OCl$_2$ (space group I4$_1$/amd), at 1 GPa by HSE06+D3 => conduction-band effective mass 1.20 mₑ
Al$_2$SeS (space group P2$_1$/m) by HSE06+D3(BJ) (remark: doubtful) => conduction-band effective mass 0.44 mₑ